First-principles data

formula, space group, method, result
FeCo2Pt6, C2/m, r²SCAN, n(Fe 3d) per atom summed over filled states 6.4; E_F-referenced center of mass of the occupied Fe 3d partial DOS -3.83 eV; n(Co 3d) per atom summed over filled states 7.6; E_F-referenced center of mass of the occupied Co 3d partial DOS -2.70 eV; n(Pt 5d) per atom summed over filled states 9.0; E_F-referenced center of mass of the occupied Pt 5d partial DOS -3.63 eV
TaNb6Sn, Pm-3, r²SCAN, volume per atom 18 A^3/atom